Calculated properties

non-crystalline Al2O3 with 7.2 surface OH groups per square nanometer, reaction O-[C4H12NSi]* + MoCp2H2 → O-MoH(C5H5)2* + [C4H12NSi]H (MoCp2H2 = bis(cyclopentadienyl)dihydridomolybdenum) at a full inhibitor layer of bis(dimethylamino)dimethylsilane (bound by SiMe2(NMe2)2 + H* → SiC4H12N* + C2H7N; 1.8 per nm²), less one molecule per cell,, 1.11 nm² surface unit cell
functional: rev-vdW-DF2//r2SCAN+rVV10
remark: not checked against measurements; one patch of a glass that a learned potential made; the slab has a lower form
reaction energy (from the separated reactants to the adsorbed products): 1.53 eV
reaction energy (from the separated reactants to the separated products): 1.70 eV